formula & space group & case & functional & remark & result & measured \\
\hline
Hf$_3$SnO$_2$ & C2/m, monoclinic & - & SevenNet-0 (machine-learned potential) & - & isotropic shear modulus μ (Hill approximation) 44.92 GPa; Young's modulus (Voigt–Reuss–Hill average) 122.4 GPa; Poisson's ratio (Hill) 0.362; longitudinal sound speed in the polycrystalline material 4.169 km/s; polycrystalline transverse sound velocity 1.936 km/s; θ$_D$^el 258.5 K & - \\
ordered Cd$_{0.625}$Hg$_{0.375}$S & P3m1, trigonal & P3m1 order with 12% unlike pairs & DFT-HSE06 & - & calculated VBM–CBM gap 0.9 eV & - \\
Co3Al3Si & R-3m & - & PET-OMat-S (machine-learned potential) & - & mean atomic volume 13 Å³ per atom & - \\
ScGa & Pnma & on the lattice of ScSi & DFT-PBEsol & - & DOS within ~0.2 eV of E$_F$ 0.770 states/eV per atom; isotropic shear modulus μ (Hill approximation) 51.60 GPa; Young's modulus (Voigt–Reuss–Hill average) 135.9 GPa; Poisson's ratio (Hill) 0.317; longitudinal sound speed in the polycrystalline material 5.968 km/s; polycrystalline transverse sound velocity 3.089 km/s & - \\
VW$_3$Se$_8$ & Pmm2, orthorhombic & -1.5% biaxial strain in the (010) plane & r²SCAN+D3(BJ) & - & mean atomic volume 20 Å³ per atom & - \\
C$_{18}$H$_8$N$_4$O$_2$ & C2/m, monoclinic & - & HSE06+D3(BJ) & doubtful & hole eff. mass (directional harmonic avg.) 1.842 m₀ & - \\
ordered Ag$_2$HfSe$_{2.5}$S$_{0.5}$ & Pm, monoclinic & - & DFT-HSE06 & - & calculated smallest valence-to-conduction band gap at the same k-point 1.616 eV; median optical transition energy 4.603 eV & - \\
Li$_3$BiTe$_4$ & I4/mmm, tetragonal & - & DFT (LDA) & - & DOS within ~0.2 eV of E$_F$ 0.915 states/eV per atom & - \\
Ni$_4$CuAgIn$_6$ & P2/m, monoclinic & - & PET-MAD-S 1.6 (machine-learned potential) & - & mean atomic volume 18 Å³ per atom & - \\
BaAgPb$_6$ & P4/mmm, tetragonal & - & PET-MAD-S 1.6 (machine-learned potential) & - & formation energy from the elements -0.2 eV atom⁻¹ & - \\
Cs$_2$AgRhCl$_6$ & Fm$\bar{3}$m, cubic & - & DFT-HSE06 & - & calculated smallest valence-to-conduction band gap at the same k-point 2.296 eV; median optical transition energy 8.562 eV & - \\
PbSn$_2$ZnTe$_4$ & P4mm, tetragonal & at 2 GPa & PET-OMAD-S (machine-learned potential) & - & mean atomic volume 29 Å³ per atom & - \\
ditungsten boride & I4/mcm, tetragonal & at 3 GPa & DFT-r2SCAN & - & DOS within ~0.2 eV of E$_F$ 0.531 states/eV per atom & - \\
ilmenite-type calcium tin oxide & - & +0.75% shear strain between [0001] and [1-100] & DFT-PBEsol & doubtful & hole eff. mass (directional harmonic avg.) 2.147 m₀ & - \\
hexagonal cadmium telluride & - & +1.6% biaxial strain in the (10-10) plane, other dimensions held & DFT-PBEsol & - & conduction-band effective mass 0.05 m₀ & unstrained CdTe (cubic, F-43m): electron mass = 0.093 m_e \\
SrPbH$_2$O$_2$ClBr & P3m1, trigonal & +1.6% uniaxial strain along [11-20] & MS1 & - & mean atomic volume 20 Å³ per atom & - \\
Pb2Hg2ZnSe5 & I-4m2 & - & DFT-r2SCAN & doubtful & conduction-band effective mass 0.33 m₀ & - \\
ordered CdS$_{0.5}$Se$_{0.25}$Te$_{0.25}$ & P3m1, trigonal & - & PBE0 & - & calculated VBM–CBM gap 1.3 eV & - \\
MnAuLi & I4mm, tetragonal & - & DFT-PBEsol & doubtful & magnetocrystalline anisotropy energy (positive for an easy axis) 0.022 meV/atom; MCA energy density (+ easy axis, − easy plane) 0.238 MJ/m³ & - \\
BaSrCa$_2$P$_2$O & I4mm, tetragonal & - & DFT-r2SCAN & - & hole eff. mass (directional harmonic avg.) 0.363 m₀; isotropic shear modulus μ (Hill approximation) 39.11 GPa; Young's modulus (Voigt–Reuss–Hill average) 95.28 GPa; elastic constant C$_{11}$ 123.6 GPa; elastic constant C$_{12}$ 30.91 GPa & - \\
UPdSb$_2$ & P4/nmm, tetragonal & +1% biaxial strain in the (001) plane & DFT-PBEsol & - & mean atomic volume 22 Å³ per atom & - \\
PdSe2 & Pa-3 & at 4 GPa & rMS-RPBEl & - & DOS within ~0.4 eV of E$_F$ 0.544 states/eV per atom & - \\
MnV$_2$O$_2$F$_8$ & C2/m, monoclinic & at 1 GPa & LDA+U & - & net spin moment 0.4 μ_B/atom & - \\
C30H16N9 & P-1 & at 2 GPa & rVV10 & - & net spin moment 0.0 μ_B/atom & - \\